Computed values

Within PET-OMat-S (machine-learned potential), ordered Mo₀.₁₂₅W₀.₈₇₅N (Imm2, #44) is found to have a v_t (polycrystal) of 3.654 km s⁻¹ and a Debye temperature from elastic wave velocities of 557.1 K.
Ta₅VCrGa (Pmm2, #25) was studied in MACE-MPA-0 (machine-learned potential), where its v_t (polycrystal) equals 2.086 km s⁻¹ and its Debye temperature from elastic wave velocities equals 274.0 K.